r2SCAN+SOC gives Zn substituting for Ga in Ir2Ni5Ga (Fmmm) (1 in 4) an electronic DOS in a window of about ±0.4 eV centered on the Fermi energy of 1.244 states/eV per atom.
DFT-LDA predicts that a neutral Co-on-Ti antisite in Ti6Co7Al16 (Fm-3m) (29-atom cell) has an electronic DOS in a window of about ±0.4 eV centered on the Fermi energy of 0.565 states/eV per atom.
HSE06 hybrid DFT predicts that the V$_\text{Pt}^{0}$ defect in PtTa$_{4}$ (I4/m) (calculated in a cell of 25 atoms) has an electronic DOS in a window of about ±0.4 eV centered on the Fermi energy of 0.607 states/eV per atom.
DFT (PBEsol) predicts that the P$_\text{Al}^{0}$ defect in NiAs-type aluminum phosphide (calculated in a cell of 72 atoms) has an electronic DOS in a window of about ±0.4 eV centered on the Fermi energy of 0.191 states/eV per atom.
HSE06 hybrid DFT predicts that the Re$_\text{Au}$ defect (next to 10 Au and 2 Sn) in zeta′-SnAu$_{5}$ (sublattice concentration 1/20) has an electronic DOS in a window of about ±0.4 eV centered on the Fermi energy of 0.313 states/eV per atom.
r2SCAN meta-GGA gives the Cu$_\text{Rh}$ defect (next to 7 Mg, 6 Rh and 1 V) in Rh$_{4}$VMg$_{3}$ (R$\bar{3}$m) (sublattice concentration 1/16) an electronic DOS in a window of about ±0.4 eV centered on the Fermi energy of 0.428 states/eV per atom.
r2SCAN meta-GGA predicts that AgLa$_{2}$Si$_{3}$ (P$\bar{6}$m2) has an electronic DOS in a window of about ±0.4 eV centered on the Fermi energy of 0.489 states/eV per atom.
r2SCAN meta-GGA gives InCuAgMg (F$\bar{4}$3m) an electronic DOS in a window of about ±0.4 eV centered on the Fermi energy of 0.219 states/eV per atom.